Simulation summary

Formula & Symmetry & Case & Method & Remark & Result \\
\hline
MgBe5NiO8 & Immm & - & HSE06 & - & volume 7 Å³ per atom \\
InGa3Se4 & - & neutral Ga vacancy (site 1 of 3) in a sheet, 32-atom cell & r²SCAN+rVV10 & doubtful & work function 5.9 eV \\
EuAuAs & #194 & (11$\bar{2}$0) surface, film 4.4 angstroms in thickness & SevenNet-l3i5 (machine-learned potential) & - & surface energy 0.6 J/m² \\
TiPdSi & #189 & zirconium-for-titanium substitution, 1 of 9 replaced & r²SCAN+rVV10 & - & density of states within about 0.4 eV of the Fermi level 0.557 states/eV per atom \\
Au$_{3}$Cu$_{5}$ & #65 & - & r²SCAN+SOC & - & density of states within about 0.4 eV of the Fermi level 0.271 states/eV per atom \\
Ca$_{2}$Zn$_{2}$In & #127 & tin-for-indium substitution, 1 of 6 replaced & MACE-MPA-0 (machine-learned potential) & - & substitution energy -0.3 eV \\
Y$_{4}$Cu$_{3}$AgSe$_{8}$ & #156 & - & MACE-MPA-0 (machine-learned potential) & - & formation energy -1.2 eV per atom \\
Hf$_{2}$IrSi$_{2}$ & #127 & - & PBEsol & - & elastic constant C33 279.1 GPa; elastic constant C44 127.2 GPa; Poisson's ratio (Hill average) 0.254; longitudinal speed of sound in a polycrystal 5.307 km/s; transverse speed of sound in a polycrystal 3.050 km/s; elastic Debye temperature 400.7 K \\
VMo2CrO6 & R3 & Mn substituting for Cr, 1 in 4 & PBEsol & - & substitution energy 0.6 eV \\
In$_{2}$Al$_{3}$BAs$_{6}$ & #8 & germanium-for-indium substitution (site 2 of 2), 1 of 6 replaced & PBEsol & - & calculated widest gap near the Fermi level 0.387 eV; calculated gap between filled and empty levels 0.000 eV \\
Ta$_{3}$Nb$_{2}$N$_{5}$ & #187 & - & PBEsol & - & bulk modulus 353 GPa \\
Tc$_{2}$P$_{3}$ & #12 & (100) surface, film 20.4 angstroms in thickness & r²SCAN+SOC & - & work function 5.2 eV \\
LaAg$_{3}$Sb$_{2}$ & #164 & neutral antisite lanthanum on the silver sublattice (6-fold site), 36-atom supercell & MS0 & doubtful: the moment doesn't fit the electron count, so bands are partly filled on this k-mesh & calculated gap between filled and empty levels 0.000 eV \\
La5Ir2Zn5 & C2/m & (100) surface, 5.7 Å film & r²SCAN & - & surface energy 0.9 J/m² \\
Fe3RhCo2 & P4/mmm & - & HSE06 & - & calculated band gap 0.0 eV \\
Mo$_{2}$C & #60 & (110) surface, film 11.1 angstroms in thickness & PBEsol & - & surface energy 3.2 J/m² \\
In$_{2}$BPAs$_{2}$ & #44 & neutral antisite arsenic on the phosphorus sublattice, 30-atom supercell & r²SCAN+SOC & - & density of states within about 0.4 eV of the Fermi level 0.063 states/eV per atom \\
La2Hf2O5Se2 & I4/mmm & (101) surface, 8.0 Å film & r²SCAN & - & ionization energy 4.2 eV \\
InGa$_{3}$AsSb$_{3}$ & #160 & (11$\bar{2}$0) surface, film 4.3 angstroms in thickness & PBEsol & - & electron affinity 3.8 eV \\
LaNi3Si2 & P63/mmc & (10-10) surface, 6.8 Å film & SevenNet-l3i5 (machine-learned potential) & - & surface energy 1.5 J/m² \\
CoAgAl$_{2}$ & #119 & - & PET-OMat-S (machine-learned potential) & - & formation energy -0.2 eV per atom \\
YScTa$_{2}$Ir$_{4}$Sb$_{2}$P$_{2}$ & #6 & - & PET-OMAD-S (machine-learned potential) & - & formation energy -0.7 eV per atom \\
LaCN$_{2}$F & - & (110) thin film, roughly 13 angstroms thick, using the ordered phase's crystallographic axes, outermost fluorine atoms replaced by hydrogen & HSEsol & - & calculated smallest direct gap 3.970 eV \\
MgV$_{4}$O$_{10}$ & #38 & tungsten-for-vanadium substitution (9-fold site), 1 of 12 replaced & LDA & - & density of states within about 0.4 eV of the Fermi level 0.254 states/eV per atom; spin polarisation near the Fermi level 62.57 %; net spin moment of the cell 6.972 μB; largest spin moment on one atom 0.911 μB \\
V$_{2}$MoS$_{6}$ & #12 & two-dimensional structure, layer number N = 1 & HSE06+D3(BJ) & doubtful: it includes the strain energy of another functional's geometry & formation energy -0.8 eV per atom \\
YBiO$_{4}$ & #13 & sulfur-for-oxygen substitution (next to 1 Bi and 2 Y), 1 of 16 replaced & HISS & doubtful: the cell isn't fully relaxed & calculated widest gap near the Fermi level 2.751 eV; calculated gap between filled and empty levels 2.751 eV \\
Sc4AuZnGa2 & R-3m & neutral Sc-on-Au antisite, 32-atom cell & r²SCAN & - & mean outward shift of the defect site's first shell of neighbours 0.127 Å; largest shift of a host atom 0.208 Å \\
Nb$_{4}$N$_{5}$ & #87 & phosphorus-for-nitrogen substitution (5-fold site), 1 of 20 replaced & r²SCAN & - & substitution energy 3.1 eV \\
ZrSnS$_{4}$ & #74 & (110) surface, film 10.3 angstroms in thickness & HSE03 & - & electron affinity 4.9 eV \\
CuGeAsS & #160 & phosphorus-for-arsenic substitution, with 25% phosphorus & HISS & - & density of states within about 0.4 eV of the Fermi level 0.006 states/eV per atom \\
fcc Ir & - & substitutional silver dopant, with 6.25% silver & optB88-vdW & - & density of states within about 0.4 eV of the Fermi level 1.039 states/eV per atom \\
Ba$_{2}$Pt$_{6}$BSb & #166 & neutral native barium interstitial, 30-atom supercell, referenced to the pure elements & MACE-MPA-0 (machine-learned potential) & - & formation energy 1.6 eV \\